DFT results

* orthorhombic Ga3P2N in Cmc21, No. 36: HSE06@PBE calculated band gap 2.4 eV